First-principles data

Task: estimate the r²SCAN result for an H atom (neighbours Ga at 1.60 Å (which has 3 O), Zn at 2.01 Å (4 O); nearest O at 2.53 and 2.63 Å) at interstitial H (charge -1; as H on metal; nearest metals Ga at 1.6 Å, Zn at 2.0 Å, Ga at 2.8 Å, In at 3.0 Å and Ga at 3.3 Å) in amorphous InGaZnO4 (remark: such values missed their lab check, which had only other elements; a learned potential made the glass; usually not the lowest form at this charge; includes a lasting rearrangement of the glass).
Answer: ²H QCC (C_Q) 0.070 MHz and η (EFG) 0.14